First-principles data

monoclinic Ta3S4 in No. 12, +2% axial strain in the [100] direction / PBE / mean density of states in a window of roughly ±0.2 eV centred on EF 0.401 states/eV per atom / strain energy 2.911 meV atom⁻¹ / applied uniaxial stress (σ > 0 for tension) 2.675 GPa
PbZnSe2 in P-6m2 / rVV10 / formation enthalpy -0.37 eV per atom
Si3Ge5 in P-43m, -1% biaxial strain in the (001) plane / PBE0@PBE / computed Eg 1.44 eV
rhombohedral MoSTe in No. 160, +1% axial strain in the [1-100] direction / r2SCAN+D3(BJ) / unit-cell parameter a 3.373 Å / c 19.47 Å / crystal density 6.676 g/cm³ / average nearest-neighbor distance ⟨dNN⟩ 2.519 Å / shortest Te–neighbor distance in the first coordination shell 2.707 Å / longest Te bond length in the first coordination shell 2.715 Å
Ge3Si5 in Amm2, -0.8% uniaxial strain along [010] / Tersoff (force field) (remark: without LO-TO splitting) / highest optical phonon frequency at Γ 507 cm-1
monoclinic GaAlB2N4 in No. 6 / PET-OMat-S (machine-learned potential) / frequency of the lowest Γ-point optical mode (negative values denote imaginary frequencies) 188.1 cm-1
cubic perovskite CsCaBr3 in Pm-3m, at 1.5 GPa / r2SCAN / computed Eg 5.29 eV
Al4P3As in Amm2 / r2SCAN+rVV10 / computed Eg 1.61 eV